r²SCAN+rVV10 gives palladium (110) surface, bare before adsorption, with 9.3 × 10¹⁴ Cl atoms/cm² adsorbed (0.86 nm² cell) (remark: a rebuilt layer, which a real surface needn't reach; its electronic state is in doubt; r2SCAN+rVV10's magnetism here may be an artefact) a number of broken back bonds in the cell of 6.
PBEsol ΔSCF on r²SCAN+rVV10 geometries gives a Ru atom (bonded to 6 C, and to 2 O and Mo of the surface) of intact adsorbed (benzene)(1,3-cyclohexadiene)ruthenium on Mo(110) with one threefold-site O atom per two top-layer Mo atoms (2×1 periodicity) (coverage 0.89 per nm²) (remark: its lab check passed, but had no case like this; partly dissociated, with a bond stretched by over 18%; its calibration, in a metal, may not carry over; at best metastable, as a reacted form is lower; less sure for a transition metal in a compound) a core-level Ru 3d5/2 binding energy (from the Fermi level, calibrated to one measured line) of 279.80 eV.
optB88-vdW on rev-vdW-DF2 geometries gives an ordered monolayer of the phosphonic acid C6H6F9O3P (R-PO(OH)2 → RPO3H* + H*, R = 1H,1H,2H,2H-perfluorohexyl, H* on a surface anion) on bare (1̄11) surface of the monoclinic polymorph of HfO₂ (3.44 molecules per nm², 3 per cell) (remark: this kind of calculation missed its lab check; such changes were mostly too negative) a change in work function on coating (the step in the vacuum level, with no band bending) of 0.08 eV.
r²SCAN+rVV10 gives O₂ adsorbed on the clean, buckled-dimer Ge(100)-p(2×2) surface (coverage 0.78 per nm², reacted: split into 2 × O (on Ge), 1 O-O bond opened) (remark: this method missed its lab check; other products may be lower) a reactive adsorption energy from the gas (negative if exothermic) of -5.18 eV.
CCSD(T)//ωB97X-D3(BJ) predicts that the gas-phase EI fragmentation CF₃OCF=CF₂ + e⁻ → [CF₃OCFCF]⁺ + F + 2e⁻ (parent molecule: perfluoro(methyl vinyl ether)) (remark: a ground state's spin is unsure) has a thermochemical threshold energy at 0 K of 15.08 eV.
harmonic transition-state theory on r²SCAN+rVV10//rev-vdW-DF2 predicts that the reaction Mo(CO)* → Mo* + CO* on Si-terminated tetragonal MoSi2(112) (remark: the same calculation in rev-vdW-DF2 missed its lab check on barriers) has a log10 of the forward rate constant in s⁻¹ (200 °C) of -2.0, a log10 of the forward rate constant in s⁻¹ (300 °C) of 0.7, a log10 of the forward rate constant in s⁻¹ (400 °C) of 2.5 and a log10 of the backward rate constant in s⁻¹ (300 °C, per site at unit coverages) of 13.1.
scalar-relativistic r²SCAN predicts that the Zn + Hg system (two neutral atoms in free space) (lowest electronic state found, relative to the separate atoms) (remark: not checked against measurements) has an interaction energy (2.4 Å apart) of 0.344 eV, an interaction energy (2.6 Å apart) of 0.070 eV and an interaction energy (2.8 Å apart) of -0.036 eV.
ωB97M-V//ωB97X-D3(BJ) gives gaseous Mo(NtBu)Br2 (name: dibromo(tert-butylimido)molybdenum) (remark: a ground state's spin is unsure) a Mo 4d share of the extra electron's orbital in the relaxed anion of 58 %, a Br 4p share of the extra electron's orbital in the relaxed anion of 13 %, a N 2p share of the extra electron's orbital in the relaxed anion of 12 %, a Mo 5s share of the extra electron's orbital in the relaxed anion of 5 %, a share of the extra electron's orbital in the relaxed anion that lies outside the free atoms' occupied shells of 6 % and a root-mean-square radius of the extra electron's orbital in the relaxed anion of 1.8 Å.
ωB97M-V//ωB97X-D3(BJ) gives loss of PH₃ from gas-phase W(CO)₄(PH₃)⁺ to form W(CO)₄⁺ (remark: not checked against measurements; far from the other functionals) a dissociation energy at 0 K of 2.04 eV.
PBE0-D3(BJ)/SMD//B3LYP-D4 gives aqueous Si–Si hydrolysis of the silicon model cluster Si(SiH₃)₂(OH)–SiH₃ (2 further explicit waters, in pure water, direct path with no adduct) (remark: this method missed its lab check) a Gibbs energy of the reactant complex relative to the separated reactants (25 °C) of 9.6 kJ/mol, a Gibbs energy of the transition state relative to the separated reactants (Si-O forms, Si-Si breaks and 4 H transfers, 25 °C) of 118.6 kJ/mol and a Gibbs energy of the product complex relative to the separated reactants (25 °C) of -52.6 kJ/mol.
r²SCAN+rVV10 gives the reaction O-H* + O-Co(C5H5)* → (O)2Co* + CpH (later ligand exchange; following O-H* + CoCp2 → O-Co(C5H5)* + CpH; the grafted Co is bonded to one O and two OH of the surface) on OH-terminated α-Al₂O₃(0001) with a bridging-OH coverage of 15.3 per nm² (1.37 nm² cell) (remark: this method missed its lab check on barriers; a spin crossing wasn't calculated; the reference surface isn't in its lowest form; the surface rearranged as it relaxed) an activation barrier (from the start of the path) of 1.39 eV, a reverse barrier (from the adsorbed products) of 0.55 eV and an overall barrier (largest rise from any state to a later one, desorption included) of 2.60 eV.
rev-vdW-DF2 gives O-assisted acetylacetonate decomposition (acac* + O* → CH₃C(O)CHC(CH₂)O* + OH*) on Ru(101̄5) (acac: acetylacetonate) (remark: not checked against measurements) a reaction energy (each species adsorbed separately) of 0.08 eV.